Simulation summary

compound	symmetry	system	theory	result
Ge2 Pd2 Pt1 (010) surface	Cmc2$_{1}$, #36	slab thickness = 6.8 Å	r2SCAN meta-GGA	density of states within about 0.2 eV of the Fermi energy 0.355 states/eV per atom
MoNiCu2	P4mm	(110) surface, 3.7 Å film	MS-PBEl	density of states within about 0.2 eV of the Fermi energy 0.634 states/eV per atom
Ta4 Ti1 W5	P4/mmm, #123	-	SG4	density of states within about 0.2 eV of the Fermi energy 0.922 states/eV per atom
Al5 Pd2 Zr1	-	(100)-oriented film, ~10 Å thick, indexed on the ordered crystal's axes	r2SCAN meta-GGA	density of states within about 0.2 eV of the Fermi energy 0.343 states/eV per atom
Fe4Co3Pd	I4/mmm	(100) surface, 7.7 Å film	r2SCAN meta-GGA	density of states within about 0.2 eV of the Fermi energy 0.631 states/eV per atom; spin polarization around the Fermi energy -38.29 %; maximum spin magnetic moment on a single atom 3.294 μB
Pd5 Ti2 (001) surface	C2/c, #15	slab thickness = 10.6 Å	DFT (PBEsol)	density of states within about 0.2 eV of the Fermi energy 0.730 states/eV per atom
C2 Ta2 V1 (11$\bar{2}$0) surface	R$\bar{3}$m, #166	slab thickness = 9.2 Å	HISS+SOC	density of states within about 0.2 eV of the Fermi energy 0.384 states/eV per atom
Ge1 In2 Pd5 (100) surface	Pbam, #55	slab thickness = 11.2 Å	r2SCAN meta-GGA	density of states within about 0.2 eV of the Fermi energy 0.353 states/eV per atom
Pt1 Sn1 U1 (10$\bar{1}$0) surface	P$\bar{6}$2m, #189	slab thickness = 19.0 Å	DFT (PBEsol)	density of states within about 0.2 eV of the Fermi energy 2.347 states/eV per atom; spin polarization around the Fermi energy 71.31 %; maximum spin magnetic moment on a single atom 2.370 μB
Ag2 Au6 Zn3 (001) surface	C2/m, #12	slab thickness = 10.3 Å	HSE03	density of states within about 0.2 eV of the Fermi energy 0.246 states/eV per atom
HfZr2NbS8	C2/m	sheet, 2 layers	r²SCAN+D3(BJ)	density of states within about 0.2 eV of the Fermi energy 0.320 states/eV per atom
Ta3Ag2	I4/mmm	(110) surface, 7.1 Å film	HSE06 hybrid DFT	density of states within about 0.2 eV of the Fermi energy 0.486 states/eV per atom